DFT results

| Crystal | Case | Functional | Result |
|---|---|---|---|
| wurtzite BeO with Zn on 41.7% of the cation sites | stress-free, one quasi-random Be28Zn20O48 cell, uniform polarization reversal through the layered hexagonal structure | PBEsol | half of the polarisation reversal 2P_s along the c-axis 106.3 μC/cm2 |
| cation-deficient wurtzite Zn$_{0.67}$Mg$_{0.33}$O with 4.17% of cation sites vacant to compensate Ga on 8.33% of cation sites | no applied stress, one quasirandom Zn$_{26}$Mg$_{16}$Ga$_4$O$_{48}$ supercell, single-domain homogeneous reversal by way of the h-BN-type structure | r²SCAN+rVV10 | half of the polarisation reversal 2P_s along the c-axis 74.4 μC/cm2; mean displacement of the anion sublattice relative to the cation sublattice 1.077 Å; effective charge per anion over the polarization reversal path -2.00 e |